DFT results

1. Al2TeSe4 (space group #87), uniaxially strained by -2% along [110]: PET-OMAD-S (machine-learned potential) energy relative to the unstrained cell 1.254 meV/atom, uniaxial stress, positive in tension -0.820 GPa
2. Cs3Rb5Se4 (space group Pm): PET-OMAD-S (machine-learned potential) (remark: without LO-TO splitting) highest zone-center phonon 117 cm-1
3. TiPdAu (space group #107): GGA-PBEsol bulk modulus 186 GPa
4. SrMg2InGe (space group I4mm): optB88-vdW (remark: doubtful: it includes the strain energy of another functional's geometry) formation energy -0.40 eV/atom
5. Ag2In2SSe3 (space group #5): GGA-PBEsol bulk modulus 53 GPa
6. Y3NbRu4 (space group #123): DFT-LDA (remark: doubtful) density of states within about 0.2 eV of the Fermi level 0.436 states/eV per atom
7. MgY3N (space group #221): DFT-LDA lowest optical phonon at the zone centre (negative if imaginary) 120.6 cm⁻¹
8. Ba4CuPdO6 (space group #12): PET-OMat-S (machine-learned potential) (remark: without LO-TO splitting) highest zone-center phonon 454 cm-1